First-principles data

(0 0 1)-oriented AgBaF₅ surface in P1̄, film thickness 7.6 Å | HISS | IP 10.73 eV